DFT results

Formula	Space group	System	Functional	Remark	Surface energy σ [J m⁻²]
Cd5Te4S	No. 44	(110) surface plane	r2SCAN+rVV10	-	0.51
NbTe3	No. 11	(001) surface plane	r2SCAN+rVV10	-	0.23
Sm3GaS6	No. 36	(021) surface plane	DFT (r2SCAN)	-	0.60
CaHgCd2	No. 63	(041) surface plane	DFT (r2SCAN)	-	0.63
NiZnBi	No. 216	(111) surface plane, non-spin-polarized	DFT (r2SCAN)	-	0.78
PbBi16O19(SO3)7	P1	(100) surface	DFT (r2SCAN)	-	0.35
Sr3Fe2O5	No. 71	(110) surface plane	r2SCAN+U	-	0.91
NbMn2Ni9	P4/mmm	(112) surface	DFT (r2SCAN)	-	2.39
CuTaS3	No. 62	(101) surface plane	r2SCAN+rVV10	-	0.46
Mn5Ge3	No. 193	(0001) surface plane	DFT (r2SCAN)	-	1.11
NiO	No. 225	(100) surface plane	r2SCAN+U	-	1.14
K3V3O8	No. 164	(0001) surface plane	r2SCAN+rVV10	-	0.53
Ta8Nb3W2	No. 2	(010) surface plane	DFT (r2SCAN)	-	2.83
Ag8InGa7O16	No. 166	(11-20) surface plane	DFT (r2SCAN)	-	1.03
Zr8C4O3	No. 12	(010) surface plane	DFT (PBEsol)	-	1.70
Cd4ZnTe5	No. 82	(130) surface plane	r2SCAN+rVV10	-	0.48
La12Ni6Ga	No. 204	(110) surface plane, non-spin-polarized	DFT (r2SCAN)	perhaps lowered by a distortion	0.82
MgZr2Be2	No. 127	(201) surface plane	DFT (r2SCAN)	-	1.83
SbTe5	No. 10	(011) surface plane	r2SCAN+rVV10	perhaps lowered by a distortion	0.32
PtSbI	No. 131	(001) surface plane	r2SCAN+rVV10	-	0.46
Ga3AlP4	P-43m	(310) surface	r2SCAN+rVV10	-	1.31
K2Pb2O3	No. 199	(100) surface plane	DFT (r2SCAN)	-	0.47
Rh6CuIn3Ga2	No. 65	(010) surface plane	DFT (r2SCAN)	-	1.54
PrPaO4	No. 141	(111) surface plane	DFT (r2SCAN)	-	0.98
PdGe2Si21O48	No. 5	(100) surface plane	DFT (r2SCAN)	-	1.91
Y2Ni4Ga3	No. 166	(10-11) surface plane, non-spin-polarized	DFT (r2SCAN)	-	1.22
CeRu3B2	No. 191	(20-21) surface plane	DFT (r2SCAN)	-	2.18
Mo2NiP	No. 12	(11-1) surface plane, non-spin-polarized	DFT (r2SCAN)	-	2.43
NaFeSnO4	No. 62	(001) surface plane	r2SCAN+U	-	0.68
CS2	No. 64	(101) surface plane	r2SCAN+rVV10	-	0.11
ZrNb2C2	No. 71	(001) surface plane	DFT (r2SCAN)	-	2.72
RbAu2Sb2	No. 12	(10-1) surface plane	r2SCAN+rVV10	-	0.54